Computed values

Within HSE06 ΔSCF on r²SCAN+rVV10 geometries, a C atom (bonded to 3 H and N; C-N 1.46 Å) of intact adsorbed Hf(NMe2)4 on bare monoclinic-phase HfO2 (-111) substrate (areal coverage of 0.76 per square nanometer) (remark: not checked against measurements) is found to have a C 1s core-level shift (CLS) vs. C bonded to 3 H and N in gas-phase TDMAH, averaged over 8 such atoms of -0.05 eV.